compound & symmetry & theory & length of lattice vector a [Å] & calculated density [g cm⁻³] & mean nearest-neighbour distance [Å] & shortest Zr nearest-neighbour distance [Å] & distance from zirconium to the furthest atom in its first coordination sphere [Å] \\
\hline
YZrF6 & Fm-3m & r²SCAN & 8.570 & 3.104 & 2.109 & 2.098 & 2.098 \\